Simulation summary

## α-cristobalite SiO2(101) with 4.9 single silanols per nm², band of the Si-O stretch of OH bonded to Si (mixed with the bend of OH bonded to Si; motion of the slab's own bonds; the higher in wavenumber of 2 such; one mode per cell) at the reacting site before the step Zr-O-H* + Hf(NMe2)4 → Zr-O-Hf(NMe2)3* + HNMe2 (earlier: ZrCl4 binds at O-H and loses Cl as HCl, then H2O replaces the grafted group's Cl with OH, releasing HCl (three times)), 1.6 nm² cell
rev-vdW-DF2 results
remark: not checked against measurements
infrared intensity per cell for polarization perpendicular to the surface: 63 km/mol